Calculations on a C atom (in C7H9; bonded to 3 H and C) of the adsorbed product of the step Ru(EtCp)2 → Ru(EtCp)* + EtCp* on clean Ru(0001) (coverage 0.99 per nm²) with RPBE ΔSCF on r²SCAN+rVV10 geometries (remark: not checked against measurements; the product may have lower forms) yield a core-level C 1s binding-energy shift (relative to C bonded to 3 H and C in gaseous Ru(EtCp)2, after adding the adsorbate-free surface's work function) of -0.41 eV. Calculations on a C atom (bonded to 3 H and N; one of 8 alike) of intact adsorbed Zr(NMe2)4 on fluorinated monoclinic HfO2(-111), with 18.3 F per nm² (coverage 0.76 per nm²) with HSE06 ΔSCF on r²SCAN+rVV10 geometries (remark: not checked against measurements; the surface is metastable, as it has a lower form; a bond of the surface opens) yield a ΔE_B(C 1s) referenced to the mean of 8 C atoms bonded to 3 H and N in gas-phase TDMAZ of 1.40 eV.